At the DFT-PBEsol level, Si substituting for Al at the Σ5 (310)[001] symmetric tilt grain boundary in CsCl-type RhAl (one solute atom per 0.84 nm²) (remark: not checked against measurements) shows a Rice-Wang embrittlement energy per solute atom, signed negative for embrittlers and positive for cohesion enhancers, solute at its lowest-energy site on either fracture surface of -0.37 eV.

At the DFT-PBEsol level, Ge at the Σ5 (310)/[001] symmetric tilt GB in body-centred cubic Mo (areal solute density 1/0.78 nm⁻²) (remark: only its sign in r2SCAN was checked against measurements) shows a Rice-Wang embrittlement energy per solute atom, signed negative for embrittlers and positive for cohesion enhancers, solute at its lowest-energy site on either fracture surface of -1.51 eV.

At the DFT-r2SCAN level, interfacial Th in the Ir(111)/Si3N4(0001) coincidence interface (beta polymorph of Si3N4) (1 solute per 1.60 nm², 25:3 surface unit cell match, twist angle 30°, Si3N4 strain 3.2% and 3.2%) (remark: this method missed its lab check; an idealized interface, with no sites tried inside the Si3N4) shows a solute-induced change in the work of separation per solute atom in the Rice-Wang model, solute on the Ir side after fracture (negative = embrittling) of 1.25 eV and a change in the Griffith work of interfacial separation due to the solute (solute on the Ir fracture surface) of 0.13 J/m^2.

According to DFT-r2SCAN, Mn at the symmetric [1-210] tilt grain boundary with (10-11) boundary plane in hcp Ru (areal solute density 1/0.66 nm⁻²) (remark: only its sign was checked against measurements) has a Rice-Wang embrittlement energy per solute atom, signed negative for embrittlers and positive for cohesion enhancers, solute at its lowest-energy site on either fracture surface of -0.53 eV and a solute-induced change in work of separation, with the solute at its most stable site on either fracture surface of -0.13 J/m^2.

According to RPBE, Sn at the Cu(111)/α-Al2O3(0001) coincidence interface with O-terminated α-Al2O3 (1 solute per 0.72 nm², 13:4 surface unit cell match, twist angle 13.9°, Al2O3 strain -4.2% and -4.2%) (remark: the same calculation in r2SCAN missed its lab check; an idealized interface, with no sites tried inside the Al2O3; the host has moments that may be an artifact; a lower, rearranged form isn't counted; the conductor would break within itself first; the fracture surfaces are metastable; the bare oxygen-rich face may have a lower form) has a solute-induced change in the work of separation per solute atom in the Rice-Wang model, solute on the Cu side after fracture (negative = embrittling) of 0.14 eV.

At the DFT-PBEsol level, Mg at the fcc Cu Σ17(410)[001] symmetric tilt grain boundary (areal solute density 1/0.79 nm⁻²) (remark: only its sign in r2SCAN was checked against measurements) shows a Rice-Wang embrittlement energy per solute atom, signed negative for embrittlers and positive for cohesion enhancers, solute at its lowest-energy site on either fracture surface of 0.04 eV.

According to RPBE, Cl substituting for Cu at the coincidence interface of Al-terminated θ-CuAl2(001) with TiN(001) (1 solute per 0.72 nm², 1:4 surface unit cell match, twist angle 0°, TiN strain 0.3% and 0.3%) (remark: the same calculation in r2SCAN missed its lab check; an idealized interface, with no sites tried inside the TiN) has a change in Griffith work of interfacial separation per solute atom (Rice-Wang, negative if embrittling), solute on the TiN fracture surface of -2.24 eV.

According to RPBE, C at the coincidence interface of Mo(110) with β-Si3N4(0001) (one solute atom per 1.05 nm², matched at 15:2 surface cells, rotated by 19.5°, Si3N4 strained by 3.6% and 1.5%) (remark: the same calculation in r2SCAN missed its lab check; an idealized interface, with no sites tried inside the Si3N4; the fracture surfaces are metastable) has a solute-induced change in the work of separation per solute atom in the Rice-Wang model, solute on the Mo side after fracture (negative = embrittling) of 0.08 eV.

According to DFT-r2SCAN, Pd segregated to the coincidence interface between Cu(111) and Ru(0001) (one solute atom per 0.72 nm², with Ru strained -2.7% and -2.7% to fit a 13:12 surface-cell match at 16.1° rotation) (remark: this method missed its lab check; an idealized interface, with no sites tried inside the Ru; the conductor would break within itself first) has a solute-induced change in the work of separation per solute atom in the Rice-Wang model, solute on the Cu side after fracture (negative = embrittling) of -0.22 eV and a change in the Griffith work of interfacial separation due to the solute (solute on the Cu fracture surface) of -0.05 J/m^2.

At the RPBE level, tin impurity at the CSL Σ3 (112)[1-10] symmetric tilt boundary in face-centred cubic rhodium (areal solute density 1/0.71 nm⁻²) (remark: only its sign in r2SCAN was checked against measurements) shows a Rice-Wang embrittlement energy per solute atom, signed negative for embrittlers and positive for cohesion enhancers, solute at its lowest-energy site on either fracture surface of -1.22 eV.

At the DFT-r2SCAN level, B at the coincidence interface of Mo(110) with N-terminated wurtzite AlN(000-1) (one solute atom per 0.84 nm², matched at 6:5 surface cells, rotated by 19.5°, AlN strained by 1.4% and -0.6%) (remark: this method missed its lab check; an idealized interface, with no sites tried inside the AlN) shows a solute-induced change in the work of separation per solute atom in the Rice-Wang model, solute on the Mo side after fracture (negative = embrittling) of 0.07 eV and a change in the Griffith work of interfacial separation due to the solute (solute on the Mo fracture surface) of 0.01 J/m^2.

According to DFT-r2SCAN, Ta substituting for Mo at the (112)[1-10] symmetric tilt grain boundary in C11b MoSi2 (one solute atom per 0.82 nm²) (remark: not checked against measurements) has a Rice-Wang embrittlement energy per solute atom, signed negative for embrittlers and positive for cohesion enhancers, solute at its lowest-energy site on either fracture surface of 0.51 eV, a solute-induced change in work of separation, with the solute at its most stable site on either fracture surface of 0.10 J/m^2 and a fracture-surface segregation energy, lowest over the sites of both surfaces, relative to substitutional solute in bulk MoSi2 (negative = attractive) of -0.23 eV.